Computed values

Task: estimate the GLLB-SC result for wurtzite germanium carbide (space group P6_3mc).
Answer: calculated band gap 3.6 eV

Task: estimate the DFT-PBE result for IrSbS(110) (space group Pmn2_1) (12.1 Å film).
Answer: calculated smallest direct gap 0.371 eV

Q: What does DFT-PBE give for Au2Ge2Te5(11-20) (space group P-3m1) (6.3 Å film)?
A: The work function is 4.6 eV.

Measurements on Co (fcc, Fm-3m) find a work function of 5 eV.
Task: estimate the DFT (LDA) result for beta-cobalt(111) (8.0 Å film).
Answer: work function 5.4 eV

Task: estimate the DFT-PBE result for a neutral Nb vacancy (site 1 of 2) in LaScNb2O8 (space group I-4) (24-atom cell) (remark: doubtful).
Answer: largest spin moment on one atom 0.739 μB

In experiments on PbS (Fm-3m), the longitudinal speed of sound is 4080 m/s (cubic, 298 K), the transverse speed of sound is 1900 m/s (300 K, ultrasonic pulse-echo) and the Debye temperature is 227 K (200 K, calorimetric).
Task: estimate the DFT (r2SCAN) result for B1 lead(II) sulfide.
Answer: longitudinal speed of sound in a polycrystal 3.720 km/s, transverse speed of sound in a polycrystal 2.094 km/s and elastic Debye temperature 232.7 K

Task: estimate the rev-vdW-DF2 result for an ultrathin sheet of GeSb2Se2Te2 (space group R3m) (1 layer).
Answer: calculated smallest direct gap 0.375 eV

Q: What does RPBE give for a (100) film of WMoSi4 (about 8 Å thick ({001} on the underlying tetragonal axes), with As for the outermost Si)?
A: The work function is 4.7 eV.

Task: estimate the DFT (LDA) result for Sn4Ge3(001) (space group C2/m) (18.5 Å film) (remark: doubtful: it includes the strain energy of another functional's geometry).
Answer: surface energy 0.5 J/m²

Task: estimate the DFT (LDA) result for Fe2CoCu(110) (space group Pmmm) (6.0 Å film).
Answer: surface energy 2.6 J/m²

Task: estimate the DFT-PBE result for a neutral Li interstitial in InGa2AlO6 (space group Cm) (30-atom cell, from the pure elements).
Answer: formation energy -0.3 eV

Q: What does PBE+D3(BJ) give for O replacing N (next to 3 Al and 1 Ga) in Ga5AlN3P3 (space group P3m1) (1 in 9)?
A: The calculated gap between filled and empty levels is 0.000 eV.

Task: estimate the DFT (LDA) result for Ni3Sn2Sb2 (space group C2/m).
Answer: volume 17 Å³ per atom

Q: What does DFT-PBEsol give for TiSn2GeO8 (space group P-1)?
A: The volume is 11 Å³ per atom.

Q: What does DFT (LDA) give for Ti2CTeSe (space group Cmcm) (remark: doubtful: it includes the strain energy of another functional's geometry)?
A: The formation energy is -0.5 eV per atom.

Q: What does DFT (r2SCAN) give for alpha-rhodium(III) oxide(0001) (9.2 Å film) (remark: doubtful: it includes the strain energy of another functional's geometry)?
A: The surface energy is 1.6 J/m².